Q: What does HSE06 on r2SCAN+rVV10 geometries give for a freestanding (011)-oriented Hf0.5Zr0.5O2 thin film 5 cation layers thick, cut from the ferroelectric orthorhombic Pca2_1 phase (P ∥ c, alternating Hf/Zr planes, unpassivated) (remark: not checked against measurements; includes the effect of the field from its faces' net charge; it may have no barrier to the lower form; only metastable)?
A: The surface excess energy per unit area relative to the parent crystal, averaged over both sides is 1.646 J/m^2 and the energy measured from that of the bulk P21/c monoclinic structure is 836.6 meV per cation.

Q: What does PBEsol on r2SCAN+rVV10 geometries give for a freestanding (001)-oriented ZrO2 thin film 2 cation layers thick, cut from the ferroelectric orthorhombic Pca2_1 phase (polar c axis, 2 H2O adsorbed on each surface per 27 Å² cell, surfaces labeled by the as-cut polarization) (remark: not checked against measurements; the film left that phase as it relaxed, and what it became depends on the search)?
A: The surface excess energy per unit area relative to the parent crystal and gaseous H2O at 0 K, averaged over both sides is -0.249 J/m^2 and the total energy referenced to the bulk monoclinic (P21/c) crystal and isolated H2O molecules at T = 0 K is -155.3 meV per cation.

Task: estimate the LDA on r2SCAN+rVV10 geometries result for a freestanding (101)-oriented HfO2 thin film 8 cation layers thick, cut from the ferroelectric orthorhombic Pca2_1 phase (P ∥ c, 3 H2O(ads) per face, 36 Å² cell) (remark: not checked against measurements; includes the effect of the field from its faces' net charge; it may have no barrier to the lower form; only metastable).
Answer: surface excess energy per unit area relative to the parent crystal and gaseous H2O at 0 K, averaged over both sides -0.195 J/m^2 and total energy referenced to the bulk monoclinic (P21/c) crystal and isolated H2O molecules at T = 0 K -6.9 meV per cation